First-principles data

Crystal  Case  Method  Remark  EB(Mo 3d5/2) (EF = 0, calibrated to one experimental line) [eV]  Mo 3d5/2 relative binding energy (substrate line set to zero) [eV]
bare Mo(110)  surface Mo atom (bonded to 10 Mo, and to N of the adsorbate; 0.1 Å above the adsorbate-free surface's top heavy atom) beside intact adsorbed SiMe3(NHSiMe3), coverage 0.89 per nm²  RPBE ΔSCF on r2SCAN+rVV10 geometries  its lab check passed, but had no case like this  227.78  -0.11